Computed values

At the transition-state theory on optB88-vdW//r2SCAN+rVV10 level, the reaction [C2H3O2]* + RuCpEt(CO)2 → [C2H3O2]Ru(C5H5)Et(CO)* + CO (RuCpEt(CO)2 = dicarbonyl(cyclopentadienyl)(ethyl)ruthenium) at a full inhibitor layer of acetic acid (bound by AcOH → C2H3O2* + ½ H2; 7.6 per nm²) on bare Ru(0001) (1.57 nm² cell, gas at 10 Pa) (remark: not checked against measurements; a higher saddle may lie on the way; an unconfirmed saddle; with estimated vibrations) shows a log10 of the net rate per site in s⁻¹, ignoring competing reactions (150 °C) of -31.0, a log10 of the net rate per site in s⁻¹, ignoring competing reactions (250 °C) of -25.7 and a log10 of the net rate per site in s⁻¹, ignoring competing reactions (350 °C) of -22.0.

At the transition-state theory on optB88-vdW//r2SCAN+rVV10 level, the reaction [C4H12NSi]* + Mo(C6H6)2 → [C4H12NSi]Mo(C6H6)* + C6H6 at a full inhibitor layer of bis(dimethylamino)dimethylsilane (bound by SiMe2(NMe2)2 + H* → SiC4H12N* + C2H7N; 2.1 per nm²), less one molecule per cell, on a-SiO₂ slab with 4.1 surface OH per nm² (at a gas pressure of 10 Pa, in a 1.45 nm² simulation cell) (remark: not checked against measurements; a structure isn't fully relaxed; from a constrained structure, not a true saddle; one patch of a glass that a learned potential made; the reference layer relaxed to a lower form; the slab has a lower form; with estimated vibrations) shows a log10 of the net rate per site in s⁻¹, ignoring competing reactions (150 °C) of -20.0, a log10 of the net rate per site in s⁻¹, ignoring competing reactions (250 °C) of -16.3 and a log10 of the net rate per site in s⁻¹, ignoring competing reactions (350 °C) of -13.7.

At the transition-state theory on ωB97M-V//r2SCAN+rVV10 level, the reaction N-H* + Ru(tmm)(CO)3 → N-Ru(CO)3(tmm·H)* (Ru(tmm)(CO)3 = tricarbonyl(trimethylenemethane)ruthenium) at a full inhibitor layer of trichloro(propyl)silane (bound by Si(nPr)Cl3 + H* → SiC3H7Cl2* + HCl; 2.6 per nm²), less one molecule per cell, on amorphous Si₃N₄ with surface densities of 4.3 NH₂ and 4.3 NH per nm² (at a gas pressure of 10 Pa, in a 1.16 nm² simulation cell) (remark: not checked against measurements; from a constrained structure, not a true saddle; its edge-sharing tetrahedra may be unusually reactive; one patch of a glass that a learned potential made; the product can fall back, so it assumes a further step that takes 1 s; the slab has a lower form; the true top may be higher; with estimated vibrations) shows a log10 of the net rate per site in s⁻¹, ignoring competing reactions (150 °C) of -19.8, a log10 of the net rate per site in s⁻¹, ignoring competing reactions (250 °C) of -18.6 and a log10 of the net rate per site in s⁻¹, ignoring competing reactions (350 °C) of -17.8.

At the transition-state theory on rev-vdW-DF2//r2SCAN+rVV10 level, the reaction O-H* + HfCp(NMe2)3 → O-Hf(C5H5)(NMe2)2* + HNMe2 (HfCp(NMe2)3 = (cyclopentadienyl)tris(dimethylamido)hafnium) at a full inhibitor layer of butyltrihydroxysilane (bound by Si(nBu)(OH)3 + OH* → SiC4H11O3* + H2O; 4.2 per nm²) on a-HfO₂ slab with 6.7 surface OH per nm² (at a gas pressure of 10 Pa, in a 1.19 nm² simulation cell) (remark: not checked against measurements; from a constrained structure, not a true saddle; one patch of a glass that a learned potential made; the final products' energy is unknown; the reference layer relaxed to a lower form; with estimated vibrations) shows a log10 of the net rate per site in s⁻¹, ignoring competing reactions (150 °C) of -86.3, a log10 of the net rate per site in s⁻¹, ignoring competing reactions (250 °C) of -71.2 and a log10 of the net rate per site in s⁻¹, ignoring competing reactions (350 °C) of -60.9.

According to transition-state theory on HSE06-D3(BJ)//r2SCAN+rVV10, the reaction MoCl5 → MoCl4* + Cl* at a full inhibitor layer of CF3C2H4SH (bound by CF3C2H4SH + OH* → C3H4SF3* + H2O; 2.7 per nm²), less one molecule per cell, on a-Al₂O₃ slab with 7.2 surface OH per nm² (at a gas pressure of 10 Pa, in a 1.11 nm² simulation cell) (remark: not checked against measurements; a product has no bond to the surface, and might desorb; from a constrained structure, not a true saddle; one patch of a glass that a learned potential made; other bonds change too; the product can fall back, so it assumes a further step that takes 1 s; the slab has a lower form; with estimated vibrations) has a log10 of the net rate per site in s⁻¹, ignoring competing reactions (250 °C) of -1.2, a log10 of the net rate per site in s⁻¹, ignoring competing reactions (400 °C) of 1.1 and a log10 of the net rate per site in s⁻¹, ignoring competing reactions (550 °C) of 0.4.